First-principles data

| Compound | Space group | Functional | Result |
|---|---|---|---|
| Ac3CuSiSe7 | P6_3 | r2SCAN+rVV10, without spin-orbit coupling, over all directions | CBM effective mass 0.75 mₑ |
| CaMgSi2N4 | Pc | r2SCAN+rVV10 | density 3.19 g/cc; signed distance to the hull of all other phases (positive above) 43 meV/atom; cohesion energy 5.53 eV per atom |
| wadeite-type K2TiSi3O9 | - | HSE06 | calculated E_g^dir 5.20 eV; density 2.95 g/cc; signed distance to the hull of all other phases (positive above) -21 meV/atom |
| InAlF4 | Pnma | r²SCAN | net magnetization 0.0 μB/atom |